DFT results

r²SCAN run on Sc5AsS5 (#12) (remark: metallic, and in good metals electrons carry most of the heat) finished: electronic part of the thermal conductivity at 300 K derived from the electrical resistivity via the W–F law = 29 W m-1 K-1, ratio of bulk modulus to shear modulus = 1.46, longitudinal sound velocity = 6.84 km s⁻¹, transverse sound velocity = 4.09 km s⁻¹, average elastic wave velocity vm = 4.53 km s⁻¹, T_Debye = 499 K, κL,min = 1.1 W m-1 K-1
r²SCAN run on PrNiP (#194) (remark: metallic, and in good metals electrons carry most of the heat) finished: electronic part of the thermal conductivity at 300 K derived from the electrical resistivity via the W–F law = 14 W m-1 K-1, ratio of bulk modulus to shear modulus = 2.14, longitudinal sound velocity = 5.32 km s⁻¹, transverse sound velocity = 2.86 km s⁻¹, average elastic wave velocity vm = 3.19 km s⁻¹, T_Debye = 358 K, κL,min = 0.87 W m-1 K-1
r²SCAN run on Ti3ZnN (#63) (remark: metallic, and in good metals electrons carry most of the heat) finished: electronic part of the thermal conductivity at 300 K derived from the electrical resistivity via the W–F law = 17 W m-1 K-1, ratio of bulk modulus to shear modulus = 1.51, longitudinal sound velocity = 7.41 km s⁻¹, transverse sound velocity = 4.39 km s⁻¹, average elastic wave velocity vm = 4.87 km s⁻¹, T_Debye = 608 K, κL,min = 1.6 W m-1 K-1
r²SCAN run on CaPt4Ag (#216) (remark: metallic, and in good metals electrons carry most of the heat) finished: electronic part of the thermal conductivity at 300 K derived from the electrical resistivity via the W–F law = 29 W m-1 K-1, ratio of bulk modulus to shear modulus = 2.38, longitudinal sound velocity = 4.23 km s⁻¹, transverse sound velocity = 2.20 km s⁻¹, average elastic wave velocity vm = 2.46 km s⁻¹, T_Debye = 280 K, κL,min = 0.70 W m-1 K-1